## amorphous HfO2 with 6.7 OH per nm², surface O atom (bonded to 3 Hf; 3.9 Å below the adsorbate-free surface's top heavy atom) beside intact adsorbed TaCl5, coverage 0.84 per nm²
r2SCAN ΔSCF on r2SCAN+rVV10 geometries results
remark: its lab check passed, but had no case like this; one small patch, and a learned potential made the glass; a bond of the surface opens
core-level O 1s binding energy (from the vacuum level of the adsorbate-free surface, calibrated to one measured line): 534.20 eV
core-level O 1s binding-energy shift (relative to the substrate's own line): -0.15 eV
initial-state part of the O 1s shift (relative to the substrate's own line): -0.21 eV
final-state (screening) part of the O 1s shift (relative to the substrate's own line): 0.06 eV

## α-cristobalite SiO2(101) with 4.9 single silanols per nm², O atom (in C9H23HfN2O; bonded to C and Hf; accepting an H bond from O) of the adsorbed product of the step O-Hf(NEtMe)3* + iPrOH → O-Hf(NEtMe)2(OiPr)* + HNEtMe (earlier: Hf(NEtMe)4 binds at O-H and loses NEtMe as HNEtMe), coverage 0.61 per nm²
HSE06 ΔSCF on r2SCAN+rVV10 geometries results
remark: its lab check passed, but had no case like this; the product may have lower forms
core-level O 1s binding energy (from the vacuum level of the adsorbate-free surface, calibrated to one measured line): 536.49 eV
core-level O 1s binding-energy shift (relative to the substrate's own line): -1.46 eV

## hydroxylated α-Al2O3(0001), with 15.3 bridging OH per nm², surface O atom (bonded to H and Al, and to Al of the adsorbate; donating 2 H bonds to O; 0.2 Å above the adsorbate-free surface's top heavy atom) beside the adsorbed product of the step (O)2AlMe* + H2O → (O)2Al(OH)* + CH4 (earlier: AlMe3 monomer binds at O-H and loses Me as CH4, then the grafted group loses Me as CH4 to another O-H), coverage 0.73 per nm²
PBEsol ΔSCF on r2SCAN+rVV10 geometries results
remark: its lab check passed, but had no case like this; the product may have lower forms
core-level O 1s binding energy (from the vacuum level of the adsorbate-free surface, calibrated to one measured line): 536.36 eV
core-level O 1s binding-energy shift (relative to the substrate's own line): 2.01 eV

## (111) surface of iridium with 25% of its fcc hollows occupied by oxygen in a 2×2 superstructure, surface O atom (bonded to 2 Ir, and to Ru of the adsorbate; 0.4 Å above the adsorbate-free surface's top heavy atom) beside the adsorbed product of the step RuCp2 → Ru(C5H5)* + C5H5*, surface coverage 0.98 nm⁻²
RPBE ΔSCF on r2SCAN+rVV10 geometries results
remark: its lab check passed, but had no case like this; the product may have lower forms
core-level O 1s binding energy (from the Fermi level, calibrated to one measured line): 529.95 eV

## hydroxylated m-ZrO$_2$($\bar{1}$11) with 2.3 terminal OH, 2.3 bridging OH and 2.3 H$_2$O per nm², surface O atom (bonded to 4 Zr; 3.2 Å below the surface's top heavy atom; one of 6 alike)
r2SCAN ΔSCF on r2SCAN+rVV10 geometries results
remark: its lab check passed, but had no case like this
core-level O 1s binding energy (from the vacuum level, calibrated to one measured line): 534.93 eV
core-level O 1s binding-energy shift (relative to the substrate's own line): 0.43 eV
initial-state part of the O 1s shift (relative to the substrate's own line): 0.23 eV
final-state (screening) part of the O 1s shift (relative to the substrate's own line): 0.20 eV

## clean Mo(110), O atom (bonded to Mo, and to 3 Mo of the surface) of intact adsorbed MoO2Cl2, surface coverage 0.89 nm⁻²
PBEsol ΔSCF on r2SCAN+rVV10 geometries results
remark: its lab check passed, but had no case like this; partly dissociated, with a bond stretched by over 18%; at best metastable, as a reacted form is lower
core-level O 1s binding energy (from the Fermi level, calibrated to one measured line): 531.11 eV

## chlorinated rutile TiO2(110), with 2.6 terminal Cl and 2.6 bridging Cl per nm²
r2SCAN ΔSCF on r2SCAN+rVV10 geometries results
remark: its lab check passed, but had no case like this
core-level O 1s binding energy (interior line, about 6 Å deep, from the vacuum level, calibrated to one measured line): 536.58 eV

## SiO2 on relaxed Si0.25Ge0.75(001), mean line of the regular O atoms inside the amorphous SiO2 in a stack
r2SCAN ΔSCF on HSE06 geometries results
remark: one small model of the interface; the alloy is an ordered stand-in
core-level O 1s binding energy (from the valence band maximum of Si0.25Ge0.75, calibrated to one measured line): 533.16 eV